Simulation summary

When the (101) surface of Ru2ZnAl3 (space group P4/mmm) (5.8 Å film) is calculated with r2SCAN, the average nearest-neighbor distance is 2.463 angstrom, the vertical distance between the film's topmost and bottommost nuclei is 4.772 angstrom and the closest atom–atom distance is 2.434 angstrom. We ran PBEsol+DMFT on MnIr2Al4 (space group R-3m) and found that its calculated band-gap energy is 0.0 eV.